First-principles data

When the (100) surface of MnFe2Ni3 (C2/m) (film thickness 7.4 Å) is calculated with LDA (remark: doubtful: it includes the strain energy of another functional's geometry), the surface formation energy is 3.06 J/m2.
When the (010) surface of Pt5AgZn6 (Cmmm) (12.0 Å film) is calculated with PBEsol, the surface formation energy is 1.79 J/m2.
When the (010) surface of CoPdNi3 (Cm) (film thickness 7.6 Å) is calculated with PBEsol, the surface formation energy is 2.42 J/m2.
We ran HSE06 on the (001) surface of ScFe4P2 (P42/mnm) (film thickness 8.8 Å) (remark: doubtful: it includes the strain energy of another functional's geometry) and found that its surface formation energy is 1.48 J/m2.
We ran HSE06 on the (110) surface of MgVRu2 (P4/mmm) (film thickness 6.3 Å) (remark: doubtful: it includes the strain energy of another functional's geometry) and found that its surface formation energy is 2.55 J/m2.
We ran r2SCAN on the (11-20) surface of MnPbTeO6 (P312) (film thickness 7.7 Å) (remark: not the ground state) and found that its surface formation energy is 1.16 J/m2.
We ran PBEsol on the (110) surface of TaNbNi (Fmmm) (film thickness 6.3 Å) and found that its surface formation energy is 2.83 J/m2.
We ran PBEsol on the (10-11) surface of Mg6Pt2Ag (P-3m1) (3.6 Å film) and found that its surface formation energy is 1.04 J/m2.
When the (10-10) surface of PdNi5 (P-3m1) (film thickness 6.6 Å) is calculated with HSE06 (remark: doubtful: it includes the strain energy of another functional's geometry), the surface formation energy is 1.65 J/m2.
When the (100) surface of Cu3SbTe4 (I-42m) (film thickness 6.0 Å) is calculated with HSE06 (remark: doubtful: it includes the strain energy of another functional's geometry), the surface formation energy is 0.47 J/m2.
When the (001) surface of MgZnS2 (Pnma) (film thickness 6.9 Å) is calculated with PET-OMat-S (machine-learned potential), the surface formation energy is 0.30 J/m2.
When the (100) surface of Mg3ZnO4 (P4/nmm) (film thickness 6.0 Å) is calculated with PBEsol, the surface formation energy is 2.06 J/m2.
When the (100) surface of SrMg2InSn (I4mm) (film thickness 7.0 Å) is calculated with HSE06 (remark: doubtful: it includes the strain energy of another functional's geometry), the surface formation energy is 0.82 J/m2.
We ran HSE06 on the (001) surface of PtNi3Si4 (P21/m) (film thickness 11.3 Å) (remark: doubtful: it includes the strain energy of another functional's geometry) and found that its surface formation energy is 1.89 J/m2.
We ran PBEsol on the (100) surface of MoPtNi2 (I4/mmm) (film thickness 7.5 Å) and found that its surface formation energy is 2.70 J/m2.
When the (100) surface of Nb3N (Pnma) (8.2 Å film) is calculated with vdW-DF-cx (remark: doubtful: it includes the strain energy of another functional's geometry), the surface formation energy is 2.69 J/m2.